Calculated properties

Within LDA, bromine incorporated on the sulfur sublattice in pyrite-type CdS$_{2}$ (Pa$\bar{3}$) (site fraction 1/16) (remark: doubtful: it includes the strain energy of another functional's geometry) is found to have a substitution energy of 0.35 eV. Co3Al2GeO8 (Imm2) was studied in r2SCAN, where its largest spin moment on one atom equals 2.398 μB.